DFT results

Q: What does r²SCAN give for Au incorporated on the Mo sublattice in molybdenum disilicide (MoSi2) in I4/mmm, #139 (remark: not checked against measurements; may not be converged with the cell's size)?
A: The defect formation energy of dissolved Au, chemical potentials fixed by bulk Au and bulk Mo is 4.30 eV.

Q: What does GGA-PBEsol give for Y-doped wurtzite AlN with Y on 16.7% of cation sites ((0001) film, εxx = εyy = -2%, single SQS cell (Al40Y8N48)) (remark: not checked against measurements)?
A: The a lattice parameter is 3.166 Å and the cell parameter c is 5.159 Å.

Task: estimate the HISS result for an N DB (two Si backbonds) + F near the Si4O5N2/Si(001) interface (4.5 angstroms inside the Si4O5N2 (amorphous) from interface 2) (remark: one site in one model; shallow levels aren't counted; a lower structure may be missing).
Answer: stable defect charge state q from VBM to CBM of Si 0.00 e

Q: What does RPBE give for Ni_5 on O-terminated TiN(111), O filling every site of the next N layer (non-reacted adsorption configuration) (remark: the same calculation in r2SCAN+rVV10 missed its lab check; an idealized termination)?
A: The energy of the heaped or upright form less the flat-lying form is -0.87 eV.